Relaxed structures from a DFT study of these cases:
- C on Ga's site with added H near the interface of Si3N4 on the polar faces of GaN
- C on Ga's site near the interface of Si3N4 on the polar faces of GaN

They can include metastable forms and reference structures, such as a clean host or a free molecule. Learned potentials proposed many of the starting structures, and made any amorphous part.

A periodic cell (CGa74H21N146Si50, charge +1), relaxed in r2SCAN:
292
Lattice="11.4786 0 0 -0.4415 11.4701 0 -0.2932 -0.2245 23.9293" pbc="T T T"
H 7.241 10.215 0.043
N 10.16 1.232 0.443
N 0.032 6.629 0.55
N 9.183 4.405 0.701
N 1.69 0.438 0.838
N 6.993 1.956 0.807
N 3.838 2.716 0.846
N 0.758 3.573 0.847
N 6.133 4.981 0.782
N 10.547 9.644 0.763
N 4.302 11.083 0.787
N 3.046 5.787 0.912
N 8.305 7.352 0.937
N 5.285 8.075 0.938
N 2.173 8.846 0.853
N 7.417 10.376 1.025
Ga 8.741 2.491 1.246
Ga 10.138 7.853 1.318
Ga 9.233 10.969 1.306
Ga 6.534 0.256 1.439
Ga 0.402 1.677 1.356
Ga 5.692 3.165 1.408
Ga 10.948 4.883 1.432
Ga 4.751 6.26 1.431
Ga 1.762 7.03 1.397
Ga 0.847 10.187 1.38
Ga 3.376 0.899 1.455
Ga 2.58 4.081 1.471
Ga 7.849 5.561 1.477
Ga 3.924 9.332 1.504
Ga 7.02 8.596 1.619
N 0.357 1.743 3.339
N 8.794 2.494 3.268
N 10.117 7.882 3.276
N 0.835 10.128 3.345
N 9.223 10.942 3.278
N 6.541 0.175 3.402
N 3.484 0.944 3.408
N 5.658 3.257 3.374
N 2.567 3.999 3.418
N 10.957 4.849 3.371
N 7.885 5.562 3.416
N 4.802 6.312 3.409
N 1.645 7.081 3.414
N 3.923 9.345 3.43
N 7.049 8.578 3.539
Ga 7.011 1.98 3.948
Ga 1.688 0.448 3.986
Ga 10.095 1.225 3.99
Ga 3.901 2.731 4.024
Ga 0.798 3.51 3.99
Ga 9.202 4.243 3.977
Ga 6.098 5.027 4.015
Ga 3.001 5.805 3.989
Ga -0.127 6.64 4.036
Ga 8.446 7.329 4.041
Ga 2.119 8.867 4.022
Ga 10.549 9.673 4.007
Ga 7.482 10.426 4.009
Ga 5.247 8.07 4.075
Ga 4.35 11.148 4.053
N 6.99 1.963 5.927
N 9.186 4.22 5.933
N 10.557 9.692 5.893
N 1.707 0.467 5.963
N 10.088 1.22 5.959
N 3.895 2.751 5.979
N 0.795 3.525 5.951
N 6.101 5.039 5.961
N 2.946 5.828 5.963
N 5.296 8.073 6.013
N 2.131 8.871 5.975
N 7.481 10.398 5.965
N 4.348 11.142 6.001
N 11.093 6.679 6.068
N 8.673 7.283 6.059
Ga 6.565 0.181 6.597
Ga 3.453 0.959 6.613
Ga 0.377 1.712 6.609
Ga 8.744 2.438 6.581
Ga 5.665 3.225 6.588
Ga 2.563 4.021 6.602
Ga 10.924 4.703 6.611
Ga 7.87 5.462 6.579
Ga 4.752 6.298 6.601
Ga 1.639 7.13 6.61
Ga 7.086 8.628 6.595
Ga 3.911 9.354 6.609
Ga 0.761 10.137 6.582
Ga 9.274 10.857 6.579
C 9.956 7.285 6.72
N 10.007 7.506 8.052
N 8.74 2.468 8.536
N 5.655 3.21 8.538
N 10.983 4.717 8.542
N 7.837 5.503 8.496
N 4.769 6.27 8.543
N 1.698 7.078 8.529
N 7.001 8.612 8.515
N 3.888 9.338 8.547
N 6.551 0.168 8.561
N 3.456 0.952 8.572
N 0.387 1.698 8.593
N 2.569 4.001 8.559
N 0.819 10.128 8.586
N 9.213 10.886 8.57
Ga 8.3 7.3 9.039
Ga 9.184 4.263 9.132
Ga -0.06 6.539 9.055
Ga 5.226 8.062 9.131
Ga 10.075 1.238 9.195
Ga 6.976 1.956 9.193
Ga 3.893 2.736 9.22
Ga 6.091 4.984 9.162
Ga 3 5.781 9.196
Ga 2.135 8.845 9.226
Ga 7.444 10.383 9.199
Ga 4.322 11.122 9.177
Ga 1.734 0.449 9.28
Ga 0.839 3.475 9.25
Ga 10.613 9.931 9.391
N 9.191 4.332 11.043
N -0.087 6.651 10.975
N 8.373 7.379 10.952
N 10.058 1.236 11.134
N 6.134 4.98 11.105
N 2.992 5.798 11.136
N 5.25 8.034 11.062
N 4.274 11.084 11.111
N 6.987 1.953 11.157
N 3.893 2.753 11.171
N 0.822 3.523 11.239
N 2.147 8.831 11.173
N 7.428 10.388 11.159
N 1.715 0.423 11.257
N 10.557 9.758 11.33
Ga 10.954 4.873 11.626
Ga 6.467 0.149 11.722
Ga 8.765 2.559 11.699
Ga 7.872 5.625 11.689
Ga 4.787 6.245 11.705
Ga 10.09 7.896 11.71
Ga 7.006 8.572 11.675
Ga 3.94 9.272 11.749
Ga 5.664 3.211 11.785
Ga 1.659 7.051 11.789
Ga 3.488 0.96 11.87
Ga 0.347 1.706 11.859
Ga 2.601 4.048 11.93
Ga 9.098 11.017 11.913
Ga 0.962 10.108 12.039
H 3.719 1.1 13.443
H 0.209 1.495 13.391
N 8.952 2.95 13.542
N 6.106 0.003 13.552
N 10.801 5.208 13.555
N 8.093 5.781 13.599
N 5.014 6.098 13.595
N 9.998 7.826 13.601
N 6.988 8.272 13.562
N 1.396 7.131 13.71
N 4.062 8.679 13.729
N 2.954 4.276 13.796
N 9.034 -0.013 13.931
N 5.581 3.13 13.867
H -0.005 4.543 13.974
N 1.569 9.815 13.956
H 6.553 3.383 14.086
Si 9.158 4.576 14.061
Si 8.403 7.422 14.136
H 4.266 9.614 14.117
Si 5.501 7.607 14.184
Si -0.218 6.841 14.253
H 0.449 2.66 14.447
Si 4.557 4.647 14.359
Si 2.387 8.329 14.471
H 9.333 10.965 14.492
Si 5.613 1.332 14.593
Si 6.964 11.172 14.621
Si 8.844 1.72 14.713
N 0.55 3.409 15.136
N 7.27 1.372 15.282
Si 2.176 3.905 15.266
Si 0.896 10.599 15.254
N 1.525 0.805 15.505
N 9.21 4.337 15.727
N 10.67 10.646 15.672
N 3.37 2.738 15.846
N 8.471 7.858 15.841
N 4.663 0.46 15.904
N 10.104 1.84 15.904
N 5.698 7.649 15.893
N 6.595 10.169 15.924
N -0.387 6.791 16
N 4.712 4.831 16.086
Si 10.617 3.466 16.165
N 2.807 8.037 16.154
Si -0.099 0.805 16.285
Si 3.024 1.177 16.282
H 9.038 5.119 16.346
N 1.954 5.255 16.391
Si 7.042 8.584 16.442
Si 9.805 7.582 16.892
Si 4.378 7.922 16.892
N 1.287 10.018 16.888
Si 5.274 10.86 16.922
Si 4.54 3.34 16.984
H 6.432 2.065 17.077
Si 0.501 5.753 17.148
Si 3.447 5.391 17.203
Si -0.365 10.194 17.296
N 4.248 9.571 17.52
N 11.073 4.211 17.607
Si 2.511 9.161 17.6
N 5.697 2.361 17.725
H 6.81 6.04 17.839
N 2.598 1.349 17.929
N 10.298 8.913 17.934
N -0.142 0.312 18.002
N 9.396 6.431 18.081
N 4.064 6.697 18.096
N 6.853 0.116 18.173
N 3.495 3.999 18.198
N 7.088 8.762 18.152
H 2.059 0.605 18.346
N 0.604 6.749 18.582
H 8.739 2.137 18.666
Si 7.927 5.987 18.796
Si 2.674 2.727 18.941
Si 7.373 10.357 18.883
N 9.648 2.203 19.117
Si 10.064 3.883 19.051
Si 5.914 1.272 19.158
N 8.357 4.423 19.34
N 2.109 8.848 19.333
Si 10.364 0.682 19.42
Si 10.566 6.509 19.369
N 8.981 10.669 19.502
Si 10.11 9.292 19.642
Si 6.504 8.121 19.722
Si 4.278 6.274 19.825
Si 1.606 7.266 19.94
N 4.979 -0.069 19.957
N 1.299 3.024 19.968
N 3.815 2.298 20.128
N 10.932 4.976 20.074
N 5.428 4.9 20.174
N 7.501 6.856 20.249
N 2.565 5.858 20.269
N 9.899 7.766 20.317
N 4.895 7.92 20.271
N 6.642 9.75 20.32
N 6.403 2.472 20.376
Si 7.118 4.037 20.443
N 2.143 0.318 20.513
Si 1.127 4.651 20.614
N -0.027 9.887 20.593
Si 1.718 10.062 20.584
Si 3.777 0.736 20.803
Si 4.898 3.366 20.764
Si 4.782 9.731 20.807
N 10.988 0.936 21.137
Si 1.13 1.596 21.059
H -0.388 10.698 21.112
Si 8.695 7.37 21.474
H 0.163 8.231 21.522
N 0.706 7.367 21.563
N 3.137 9.872 21.678
Si 7.26 10.093 21.923
N 8.363 0.283 22.15
N 7.364 4.303 22.186
N 0.778 4.829 22.326
N 8.203 8.742 22.328
N 4.519 3.635 22.425
N 9.55 6.027 22.371
N 5.53 10.14 22.411
H 7.56 0.825 22.494
N 4.077 0.934 22.482
Si 9.803 1.259 22.498
N 1.673 2.3 22.546
N 10.12 3.036 22.529
H 5.492 6.122 22.583
Si -0.158 6.237 22.649
Si 8.97 4.398 22.846
Si 0.38 3.354 23.05
Si 5.789 4.723 22.955
Si 4.049 10.819 22.962
Si 3.427 2.402 23.052
H 10.189 9.414 23.671
H 5.057 7.912 23.848
H 1.941 8.596 23.76
H 7.929 7.288 23.858

A periodic cell (CGa74H21N146Si50, charge -1), relaxed in r2SCAN:
292
Lattice="11.4786 0 0 -0.4415 11.4701 0 -0.2932 -0.2245 23.9293" pbc="T T T"
H 7.291 10.276 0.039
N 10.168 1.211 0.458
N 0.051 6.605 0.529
N 9.184 4.39 0.688
N 6.999 1.952 0.802
N 3.849 2.69 0.85
N 0.78 3.541 0.831
N 6.152 4.964 0.779
N 3.084 5.749 0.834
N 2.175 8.849 0.833
N 10.547 9.615 0.789
N 4.308 11.077 0.788
N 1.692 0.398 0.857
N 8.312 7.342 0.927
N 5.279 8.067 0.908
N 7.432 10.388 1.032
Ga 8.745 2.482 1.265
Ga 1.814 7.008 1.344
Ga 10.155 7.808 1.329
Ga 9.249 10.948 1.348
Ga 0.415 1.657 1.372
Ga 5.702 3.158 1.426
Ga 10.962 4.842 1.409
Ga 4.766 6.244 1.423
Ga 0.839 10.155 1.423
Ga 6.535 0.259 1.452
Ga 3.373 0.881 1.476
Ga 2.597 4.072 1.471
Ga 7.863 5.553 1.484
Ga 3.924 9.323 1.503
Ga 7.014 8.596 1.582
N 0.365 1.705 3.341
N 8.804 2.482 3.277
N 10.98 4.775 3.304
N 1.743 7.073 3.304
N 10.151 7.783 3.275
N 9.237 10.891 3.334
N 6.532 0.188 3.403
N 3.462 0.924 3.427
N 5.667 3.258 3.385
N 2.584 3.984 3.407
N 7.908 5.563 3.413
N 4.841 6.302 3.384
N 3.918 9.351 3.42
N 0.784 10.078 3.406
N 7.03 8.593 3.487
Ga 1.666 0.404 4.024
Ga 10.103 1.21 4.002
Ga 7.02 1.986 3.974
Ga 3.908 2.717 4.044
Ga 0.817 3.478 4.011
Ga 9.238 4.253 3.99
Ga 6.134 5.032 4.044
Ga 3.046 5.789 3.995
Ga 0.013 6.532 4.011
Ga 8.428 7.352 4.03
Ga 2.126 8.827 4.03
Ga 10.507 9.535 4.01
Ga 7.452 10.423 4.02
Ga 5.241 8.068 4.064
Ga 4.344 11.143 4.072
N 0.147 6.375 5.838
N 7.015 1.996 5.937
N 9.246 4.273 5.933
N 3.117 5.767 5.946
N 1.631 0.329 5.993
N 10.095 1.18 5.956
N 3.921 2.711 5.99
N 0.846 3.409 5.956
N 6.215 5.077 5.981
N 8.544 7.54 6.009
N 5.245 8.098 5.994
N 2.126 8.842 5.972
N 10.34 9.324 6.028
N 7.423 10.447 5.96
N 4.332 11.148 6.01
Ga 6.536 0.233 6.621
Ga 3.41 0.926 6.635
Ga 0.383 1.672 6.649
Ga 8.777 2.493 6.595
Ga 5.699 3.268 6.6
Ga 2.59 4.006 6.592
Ga 11.041 4.768 6.554
Ga 8.003 5.618 6.607
Ga 4.834 6.296 6.616
Ga 1.733 7.025 6.552
C 9.76 8.1 6.629
Ga 6.988 8.685 6.6
Ga 3.879 9.36 6.627
Ga 9.171 10.892 6.646
Ga 0.731 9.998 6.694
N 10.097 7.701 7.836
N 8.755 2.529 8.54
N 5.67 3.269 8.547
N 10.998 4.793 8.517
N 7.906 5.645 8.522
N 1.735 7.106 8.504
N 6.995 8.667 8.522
N 6.532 0.219 8.576
N 3.419 0.967 8.586
N 0.385 1.731 8.615
N 2.58 4.031 8.551
N 4.796 6.31 8.557
N 3.876 9.368 8.563
N 0.732 10.117 8.637
N 9.198 10.952 8.567
Ga -0.069 6.648 8.96
Ga 9.208 4.34 9.118
Ga 8.448 7.494 9.118
Ga 10.079 1.246 9.209
Ga 6.992 2.005 9.194
Ga 3.893 2.762 9.208
Ga 0.833 3.528 9.232
Ga 6.156 5.058 9.157
Ga 3.012 5.815 9.189
Ga 5.238 8.103 9.15
Ga 2.101 8.874 9.236
Ga 7.451 10.43 9.216
Ga 4.305 11.154 9.184
Ga 1.671 0.418 9.301
Ga 10.401 9.572 9.386
N -0.102 6.698 10.934
N 9.183 4.365 11.044
N 10.052 1.282 11.146
N 6.129 5.009 11.106
N 2.989 5.835 11.137
N 8.318 7.385 11.05
N 5.238 8.076 11.084
N 4.273 11.118 11.122
N 6.985 1.985 11.161
N 3.891 2.789 11.168
N 0.817 3.567 11.228
N 2.128 8.879 11.194
N 7.436 10.429 11.181
N 1.729 0.471 11.289
N 10.569 9.865 11.537
Ga 10.946 4.931 11.592
Ga 6.476 0.175 11.72
Ga 8.767 2.596 11.696
Ga 7.858 5.647 11.712
Ga 4.784 6.277 11.699
Ga 10.076 7.99 11.678
Ga 6.997 8.614 11.706
Ga 3.498 1.001 11.85
Ga 0.342 1.748 11.849
Ga 5.663 3.248 11.769
Ga 1.633 7.092 11.767
Ga 3.919 9.303 11.753
Ga 2.588 4.086 11.912
Ga 9.128 11.054 11.942
Ga 0.92 10.159 12.076
H 0.203 1.576 13.39
N 6.091 -0.011 13.549
H 3.859 1.176 13.457
N 10.791 5.213 13.547
N 8.93 2.961 13.556
N 8.064 5.777 13.638
N 4.998 6.112 13.599
N 9.986 7.807 13.607
N 6.978 8.29 13.598
N 1.388 7.143 13.712
N 4.058 8.682 13.749
N 2.946 4.275 13.794
N 5.571 3.154 13.854
H -0.011 4.543 13.94
N 9 0.026 13.973
N 1.605 9.831 13.999
H 6.542 3.392 14.086
Si 9.148 4.584 14.065
Si 8.399 7.422 14.134
H 4.258 9.62 14.131
Si -0.23 6.845 14.241
Si 5.494 7.615 14.191
Si 4.553 4.654 14.346
H 0.433 2.671 14.434
Si 5.538 1.327 14.543
Si 2.384 8.333 14.477
H 9.301 10.988 14.502
Si 6.935 11.196 14.634
Si 8.801 1.734 14.726
N 0.544 3.403 15.144
N 7.21 1.393 15.281
Si 2.168 3.902 15.258
Si 0.893 10.596 15.273
N 1.503 0.807 15.517
N 9.213 4.344 15.735
N 10.664 10.638 15.691
N 3.359 2.728 15.845
N 4.631 0.44 15.906
N 10.078 1.843 15.921
N 5.691 7.643 15.907
N 8.468 7.863 15.851
N 6.575 10.174 15.932
N -0.387 6.789 16.005
N 4.704 4.822 16.084
Si 10.611 3.464 16.163
N 2.798 8.029 16.174
Si -0.123 0.803 16.283
Si 3.007 1.168 16.284
H 9.053 5.134 16.346
N 1.951 5.247 16.397
Si 7.035 8.586 16.435
Si 9.804 7.582 16.889
Si 4.372 7.916 16.901
N 1.285 10.029 16.918
Si 5.255 10.855 16.917
H 6.402 2.034 17.048
Si 4.534 3.329 16.974
Si 0.497 5.75 17.142
Si 3.446 5.381 17.2
Si -0.37 10.196 17.31
N 4.243 9.563 17.538
N 11.07 4.203 17.61
Si 2.506 9.153 17.604
N 5.688 2.344 17.716
H 6.809 6.037 17.834
N 2.59 1.341 17.935
N 10.3 8.908 17.946
N -0.155 0.314 18.012
N 9.396 6.43 18.083
N 4.065 6.683 18.103
N 6.852 0.109 18.176
N 3.495 3.989 18.197
N 7.085 8.758 18.153
H 2.039 0.602 18.343
N 0.604 6.738 18.585
H 8.745 2.127 18.651
Si 7.927 5.982 18.788
Si 2.672 2.72 18.939
Si 7.369 10.349 18.882
Si 10.061 3.876 19.046
Si 5.915 1.263 19.148
N 9.637 2.196 19.135
N 8.352 4.416 19.331
N 2.11 8.832 19.342
Si 10.358 0.675 19.428
Si 10.566 6.501 19.367
N 8.976 10.66 19.513
Si 10.108 9.283 19.648
Si 6.502 8.113 19.717
Si 4.276 6.261 19.824
Si 1.605 7.251 19.941
N 4.978 -0.076 19.956
N 1.293 3.009 19.964
N 3.805 2.292 20.134
N 10.926 4.966 20.073
N 5.426 4.888 20.172
N 7.499 6.847 20.245
N 2.564 5.842 20.27
N 9.899 7.756 20.321
N 4.895 7.908 20.275
N 6.639 9.741 20.321
N 6.399 2.462 20.366
Si 7.115 4.027 20.435
N 2.145 0.301 20.512
Si 1.121 4.635 20.608
N -0.028 9.873 20.603
Si 1.72 10.046 20.588
Si 3.777 0.728 20.801
Si 4.897 3.354 20.764
Si 4.781 9.722 20.808
N 10.99 0.919 21.143
Si 1.133 1.58 21.056
H -0.385 10.689 21.116
Si 8.694 7.354 21.472
H 0.164 8.211 21.523
N 0.706 7.348 21.56
N 3.138 9.858 21.683
Si 7.258 10.077 21.922
N 8.365 0.266 22.161
N 7.368 4.284 22.174
N 0.775 4.806 22.316
N 8.203 8.728 22.323
N 4.529 3.616 22.427
N 9.548 6.008 22.363
N 5.53 10.129 22.41
H 7.569 0.802 22.528
N 4.083 0.92 22.477
Si 9.807 1.238 22.515
N 1.685 2.279 22.538
N 10.125 3.014 22.53
H 5.504 6.099 22.578
Si -0.158 6.215 22.647
Si 8.971 4.378 22.843
Si 0.391 3.33 23.044
Si 5.798 4.702 22.959
Si 4.052 10.809 22.967
Si 3.438 2.385 23.058
H 1.933 8.658 23.741
H 10.194 9.398 23.696
H 7.948 7.267 23.846
H 5.031 7.903 23.818
